Computed values

- cubic Cu (space group #225), Pd impurity on the (100) surface, unreconstructed, with the step along [011], on the vicinal (9 -1 1) surface with terraces 11.4 Å wide, one Pd per 7.6 Å of step, with Pd attached to the step as an adatom: PBEsol (remark: converged only to about 0.04 eV) change in work function (Φ − Φ_clean) -0.05 eV
- o-HfO2 (space group #29), Al-vacancy pair (Al_{Hf}–V_{O}), charge 0, spin 1/2, on the O site with 4 Hf at a mean 2.18 Å, about C1 symmetry, nucleus: O with 3 Hf at 2.04 to 2.15 Å, 5.09 Å from the atom with the most spin: r²SCAN on HSE06 geometries (remark: the electron may be partly the host's own) ¹⁷O CQ 1.97 MHz, local spin population from Voronoi analysis 0.013 electrons